First-principles data

Si(001)-(2×1):H, reaction BCl3(g) + H* → BCl2* + HCl(g) (exchange with a surface group; the two bonds swap partners) at a surface Ge atom next to Si, periodic surface cell, 2.36 nm²
functional: r²SCAN+rVV10
remark: not checked against measurements
E_ads before reaction (negative = bound): -0.25 eV
reaction energy ΔE, separated reactants → separated products: 0.53 eV
reaction energy to the adsorbed product state, referenced to the separated reactants, before desorption: 0.35 eV
desorption energy E_des (gaseous product): 0.19 eV

SiO₂(101) surface (α-cristobalite) bearing 4.9 OH/nm² as single silanols, reaction O-H* + MoCl5 → O-MoCl4* + HCl (first ligand exchange), periodic surface cell, 1.63 nm²
functional: RPBE//r²SCAN+rVV10
remark: not checked against measurements
E_ads before reaction (negative = bound): 0.38 eV
reaction energy ΔE, separated reactants → separated products: 0.04 eV
reaction energy to the adsorbed product state, referenced to the separated reactants, before desorption: 0.37 eV
desorption energy E_des (gaseous product): -0.33 eV

Si(001)-(2×1):Cl, reaction Si2H6(g) + Cl* → SiH3* + SiH3Cl(g) (exchange with a surface group; the two bonds swap partners) at a surface Si atom, periodic surface cell, 2.36 nm²
functional: r²SCAN+rVV10
remark: not checked against measurements
E_ads before reaction (negative = bound): -0.21 eV
reaction energy ΔE, separated reactants → separated products: -0.30 eV
reaction energy to the adsorbed product state, referenced to the separated reactants, before desorption: -0.18 eV

hydroxylated (0001) surface of α-Al₂O₃ with a bridging OH density of 15.3 nm⁻², reaction O-H* + MoOCl4 → O-MoOCl3* + HCl (first ligand exchange), periodic surface cell, 1.37 nm²
functional: RPBE//r²SCAN+rVV10
remark: not checked against measurements
E_ads before reaction (negative = bound): 0.53 eV
reaction energy ΔE, separated reactants → separated products: 0.40 eV
reaction energy at the most stable site found, from separated reactants to separated products: 0.53 eV
reaction energy to the adsorbed product state, referenced to the separated reactants, before desorption: 0.39 eV
desorption energy E_des (gaseous product): 0.02 eV